| Formula | Space group | Case | Method | Distance between the W-S neighbours that the load stretches most (at 0% shear strain) [Å] | Distance between the W-S neighbours that the load stretches most (at 1.4% shear strain) [Å] | Distance between the W-S neighbours that the load stretches most (at 2.4% shear strain) [Å] | Distance between the W-S neighbours that the load stretches most (at 3% shear strain) [Å] | Distance between the W-S neighbours that the load stretches most (at 3.5% shear strain) [Å] | Distance between the W-S neighbours that the load stretches most (at 4.4% shear strain) [Å] |
|---|---|---|---|---|---|---|---|---|---|
| WS2 | P63/mmc | 2H polytype, in shear on (0001) along [1-100], other stresses relaxed | r²SCAN+rVV10 | 2.406 | 2.407 | 2.407 | 2.407 | 2.408 | 2.408 |